DFT results

Formula  Space group  Theory  Remark  Volume per atom [Å³/atom]
rhombohedral MnCoF6  #148  vdW-DF2  not the ground state  12.4
tetragonal ordered TiPdCuGa0.5Al0.25In0.25  #121  GGA-PBEsol  -  14.4